Simulation summary

Q: What does r2SCAN give for Nb3SbTe3 (P63/m)?
A: The bulk modulus is 68 GPa.

Q: What does r²SCAN+rVV10 give for pyrite-type platinum diphosphide?
A: The bulk modulus is 197 GPa.